First-principles data

r2SCAN predicts that rhombohedral YMgRh4Sb2 in R-3m has an intensity reflection coefficient at 450 nm of 45 %, an intensity reflection coefficient at 550 nm of 50 %, an intensity reflection coefficient at 633 nm of 51 % and an intensity reflection coefficient at 650 nm of 51 %.

r2SCAN predicts that PdAg2F in P-6m2 has an intensity reflection coefficient at 450 nm of 32 %, an intensity reflection coefficient at 550 nm of 38 %, an intensity reflection coefficient at 633 nm of 44 % and an intensity reflection coefficient at 650 nm of 46 %.

r2SCAN predicts that Nb4C2BiAs in P-6m2 has an intensity reflection coefficient at 450 nm of 50 %, an intensity reflection coefficient at 550 nm of 55 %, an intensity reflection coefficient at 633 nm of 56 % and an intensity reflection coefficient at 650 nm of 56 %.

r2SCAN gives orthorhombic RhIrO4 in Cmmm an intensity reflection coefficient at 450 nm of 30 %, an intensity reflection coefficient at 550 nm of 22 %, an intensity reflection coefficient at 633 nm of 24 % and an intensity reflection coefficient at 650 nm of 25 %.

r2SCAN predicts that tetragonal Y3MgCo2 in P4/mmm has an intensity reflection coefficient at 450 nm of 50 %, an intensity reflection coefficient at 550 nm of 51 %, an intensity reflection coefficient at 633 nm of 49 % and an intensity reflection coefficient at 650 nm of 49 %.

r2SCAN predicts that monoclinic Sr3Ni4Al2 in C2/m has an intensity reflection coefficient at 450 nm of 51 %, an intensity reflection coefficient at 550 nm of 52 %, an intensity reflection coefficient at 633 nm of 55 % and an intensity reflection coefficient at 650 nm of 56 %.

r2SCAN+U+rVV10 predicts that trigonal K3Cu2PdBr9 in P-3m1 has an intensity reflection coefficient at 450 nm of 7 %, an intensity reflection coefficient at 550 nm of 32 %, an intensity reflection coefficient at 633 nm of 43 % and an intensity reflection coefficient at 650 nm of 45 %.

r2SCAN predicts that cubic ScNi4Al in F-43m has an intensity reflection coefficient at 450 nm of 50 %, an intensity reflection coefficient at 550 nm of 51 %, an intensity reflection coefficient at 633 nm of 57 % and an intensity reflection coefficient at 650 nm of 59 %.

r2SCAN predicts that tetragonal RhPd6Pt in P4/mmm has an intensity reflection coefficient at 450 nm of 69 %, an intensity reflection coefficient at 550 nm of 73 %, an intensity reflection coefficient at 633 nm of 75 % and an intensity reflection coefficient at 650 nm of 75 %.

r2SCAN gives orthorhombic Ba3Zn4Ge4 in Immm an intensity reflection coefficient at 450 nm of 50 %, an intensity reflection coefficient at 550 nm of 50 %, an intensity reflection coefficient at 633 nm of 48 % and an intensity reflection coefficient at 650 nm of 47 %.

r2SCAN predicts that orthorhombic LaMg2Ru in Cmcm has an intensity reflection coefficient at 450 nm of 52 %, an intensity reflection coefficient at 550 nm of 58 %, an intensity reflection coefficient at 633 nm of 59 % and an intensity reflection coefficient at 650 nm of 59 %.

r2SCAN predicts that hexagonal Zr3Ni2Cu4 in P-62m has an intensity reflection coefficient at 450 nm of 56 %, an intensity reflection coefficient at 550 nm of 52 %, an intensity reflection coefficient at 633 nm of 51 % and an intensity reflection coefficient at 650 nm of 51 %.

r2SCAN gives tetragonal ScPdAu in I4mm an intensity reflection coefficient at 450 nm of 40 %, an intensity reflection coefficient at 550 nm of 37 %, an intensity reflection coefficient at 633 nm of 26 % and an intensity reflection coefficient at 650 nm of 27 %.

r2SCAN gives tetragonal BaSr2Zn3 in P4/mmm an intensity reflection coefficient at 450 nm of 64 %, an intensity reflection coefficient at 550 nm of 60 %, an intensity reflection coefficient at 633 nm of 60 % and an intensity reflection coefficient at 650 nm of 60 %.

r2SCAN gives TiNbMoZn in P4mm an intensity reflection coefficient at 450 nm of 57 %, an intensity reflection coefficient at 550 nm of 54 %, an intensity reflection coefficient at 633 nm of 57 % and an intensity reflection coefficient at 650 nm of 58 %.

r2SCAN predicts that tetragonal Li3Ac2InPb4 in P-4m2 has an intensity reflection coefficient at 450 nm of 57 %, an intensity reflection coefficient at 550 nm of 56 %, an intensity reflection coefficient at 633 nm of 51 % and an intensity reflection coefficient at 650 nm of 50 %.

r2SCAN predicts that orthorhombic Ag4ZnAl in Cmmm has an intensity reflection coefficient at 450 nm of 54 %, an intensity reflection coefficient at 550 nm of 63 %, an intensity reflection coefficient at 633 nm of 82 % and an intensity reflection coefficient at 650 nm of 84 %.

r2SCAN gives monoclinic Mg4Pd2Au3 in C2/m an intensity reflection coefficient at 450 nm of 51 %, an intensity reflection coefficient at 550 nm of 70 %, an intensity reflection coefficient at 633 nm of 81 % and an intensity reflection coefficient at 650 nm of 82 %.

r2SCAN gives tetragonal Ba2Au3SnGe4 in P-4m2 an intensity reflection coefficient at 450 nm of 49 %, an intensity reflection coefficient at 550 nm of 57 %, an intensity reflection coefficient at 633 nm of 56 % and an intensity reflection coefficient at 650 nm of 55 %.

r2SCAN predicts that orthorhombic Y5GeSe4 in Immm has an intensity reflection coefficient at 450 nm of 27 %, an intensity reflection coefficient at 550 nm of 27 %, an intensity reflection coefficient at 633 nm of 22 % and an intensity reflection coefficient at 650 nm of 22 %.

r2SCAN predicts that cubic TaCoNiGa in F-43m has an intensity reflection coefficient at 450 nm of 46 %, an intensity reflection coefficient at 550 nm of 42 %, an intensity reflection coefficient at 633 nm of 45 % and an intensity reflection coefficient at 650 nm of 46 %.

r2SCAN gives hexagonal SmPdSb in P63/mmc an intensity reflection coefficient at 450 nm of 38 %, an intensity reflection coefficient at 550 nm of 48 %, an intensity reflection coefficient at 633 nm of 50 % and an intensity reflection coefficient at 650 nm of 50 %.

r2SCAN gives tetragonal SrIrSn3 in I4mm an intensity reflection coefficient at 450 nm of 50 %, an intensity reflection coefficient at 550 nm of 51 %, an intensity reflection coefficient at 633 nm of 53 % and an intensity reflection coefficient at 650 nm of 54 %.

r2SCAN gives monoclinic V2W6Al in C2/m an intensity reflection coefficient at 450 nm of 54 %, an intensity reflection coefficient at 550 nm of 58 %, an intensity reflection coefficient at 633 nm of 59 % and an intensity reflection coefficient at 650 nm of 59 %.

r2SCAN predicts that monoclinic Ca2Au2InGa3 in Cm has an intensity reflection coefficient at 450 nm of 58 %, an intensity reflection coefficient at 550 nm of 56 %, an intensity reflection coefficient at 633 nm of 56 % and an intensity reflection coefficient at 650 nm of 56 %.

r2SCAN predicts that rhombohedral LaNi2Pt in R-3m has an intensity reflection coefficient at 450 nm of 49 %, an intensity reflection coefficient at 550 nm of 51 %, an intensity reflection coefficient at 633 nm of 53 % and an intensity reflection coefficient at 650 nm of 54 %.

r2SCAN+rVV10 gives tetragonal SnSb in I4mm an intensity reflection coefficient at 450 nm of 72 %, an intensity reflection coefficient at 550 nm of 70 %, an intensity reflection coefficient at 633 nm of 70 % and an intensity reflection coefficient at 650 nm of 69 %.

r2SCAN predicts that ZnGa4Sn in C2/m has an intensity reflection coefficient at 450 nm of 83 %, an intensity reflection coefficient at 550 nm of 82 %, an intensity reflection coefficient at 633 nm of 82 % and an intensity reflection coefficient at 650 nm of 82 %.

r2SCAN predicts that CuCoMn4S8 in F-43m has an intensity reflection coefficient at 450 nm of 35 %, an intensity reflection coefficient at 550 nm of 33 %, an intensity reflection coefficient at 633 nm of 30 % and an intensity reflection coefficient at 650 nm of 31 %.

r2SCAN predicts that cubic YScIrPd in F-43m has an intensity reflection coefficient at 450 nm of 33 %, an intensity reflection coefficient at 550 nm of 55 %, an intensity reflection coefficient at 633 nm of 63 % and an intensity reflection coefficient at 650 nm of 63 %.

r2SCAN gives hexagonal Zr3Ru3Ge2B in P-62m an intensity reflection coefficient at 450 nm of 50 %, an intensity reflection coefficient at 550 nm of 56 %, an intensity reflection coefficient at 633 nm of 56 % and an intensity reflection coefficient at 650 nm of 55 %.

r2SCAN gives orthorhombic Y2CuP in Amm2 an intensity reflection coefficient at 450 nm of 36 %, an intensity reflection coefficient at 550 nm of 35 %, an intensity reflection coefficient at 633 nm of 43 % and an intensity reflection coefficient at 650 nm of 44 %.